{"formula": "a free-standing (111) film of 5 cation layers cut from polar orthorhombic (Pca21) Hf0.5Zr0.5O2", "case": "polar axis c, Hf and Zr in alternate planes, with 1 × (O²⁻ added on the positive face and O²⁻ taken off on the negative face) per 45 Å² cell", "xc": "r²SCAN+rVV10", "remark": "not checked against measurements; it may have no barrier to the lower form; only metastable; the k-mesh can miss a band edge", "IP of the P+ surface [eV]": 7.76, "IP on the negative side of the polarization [eV]": 4.82, "electron affinity (EA) on the face with positive polarisation charge [eV]": 4.95, "EA (negative polar face) [eV]": 2.01, "calculated band-gap energy (counting any surface states) [eV]": 2.81}
{"formula": "freestanding ZrO2 membrane with (101) faces and 8 cation layers, derived from the polar oIII polymorph (Pca2_1)", "case": "c as the polar axis, O exchanged for F on the negative surface and F⁻ adsorbed on the positive surface, 1 of each per 1×2 cell of area 74 Å²", "xc": "r²SCAN+rVV10", "remark": "not checked against measurements; the k-mesh can miss a band edge", "IP of the P+ surface [eV]": 6.88, "IP on the negative side of the polarization [eV]": 7.00, "electron affinity (EA) on the face with positive polarisation charge [eV]": 3.17, "EA (negative polar face) [eV]": 3.29, "calculated band-gap energy (counting any surface states) [eV]": 3.71}
{"formula": "free-standing (01-11) film of 6 cation layers cut from hexagonal (P-3m1) La2O3", "case": "indices based on a 3.9 × 3.9 × 6.1 Å unit cell, 2×1 supercell, coverage of 5 HF per 55 Å² on each side", "xc": "r²SCAN+rVV10", "remark": "not checked against measurements; sensitive to the arrangement of H; the k-mesh can miss a band edge", "ionisation energy I (mean of top and bottom faces) [eV]": 6.01, "mean electron affinity of the two faces [eV]": 1.72, "calculated band-gap energy (counting any surface states) [eV]": 4.29}
{"formula": "freestanding HfO2 membrane with (010) faces and 8 cation layers, derived from the polar oIII polymorph (Pca2_1)", "case": "polar axis ∥ c, uncapped, with in-plane lattice relaxation, areas quoted as cut", "xc": "r²SCAN+rVV10", "remark": "the same calculation in HSE06 missed its lab check; the k-mesh can miss a band edge", "ionization energy from the bulk VBM averaged over both surfaces [eV]": 7.87}